Calculated properties

Compound, System, Functional, Remark, "Solute segregation energy, referenced to a substitutional site in bulk Cu (negative values favour segregation) [eV]"
S at the fcc Cu Σ7 (321)[-111] symmetric tilt GB, "replacing copper 0.5 Å from the grain-boundary plane, one solute atom for every 0.96 nm²", r2SCAN, this method missed its lab check, -0.57